TiCo4Pt3 in I4/mmm, at 9 GPa by DFT (r2SCAN) (remark: doubtful) => magnetization M 0.8 Bohr magnetons per atom
HfVCoSi₂ in I4̄m2, no. 119 by DFT (r2SCAN) (remark: doubtful: it relaxed to a cell whose proportions differ from the given one's by over 8%) => magnetization M 0.8 Bohr magnetons per atom
AgMn2SbTe4 in I-42m, on the lattice of AgCu2SbTe4 by DFT (PBEsol) => magnetization M 1.0 Bohr magnetons per atom
FeMnPt₃Ni in P4mm, no. 99 by WC (remark: not the ground state) => magnetization M 1.3 Bohr magnetons per atom
Mn₂GeI₆ in P3̄1m, no. 162 by TASK => magnetization M 1.1 Bohr magnetons per atom
MgLa2CoO6 in R-3, +1.6% uniaxial strain along [0001], other dimensions held by SOGGA11 => magnetization M 0.1 Bohr magnetons per atom
TiMn₂In in P4/mmm, no. 123, on the lattice of TiMn2Al by WC => magnetization M 0.7 Bohr magnetons per atom
FeCo₂PtN in P4/mmm, no. 123, +1% biaxial strain in the (001) plane by hybrid DFT (HSE06) => magnetization M 1.4 Bohr magnetons per atom
NdAs₂O₄Cl in P4/mmm, no. 123 by hybrid DFT (HSE06) => magnetization M 0.4 Bohr magnetons per atom
C10H22MnN4O16P4 in P-1, at 5 GPa by rev-vdW-DF2+U => magnetization M 0.1 Bohr magnetons per atom
Fe5Hg in Cmmm by DFT (LDA) => magnetization M 2.0 Bohr magnetons per atom
CoIr2In3 in P-3m1 by rVV10 => magnetization M 0.2 Bohr magnetons per atom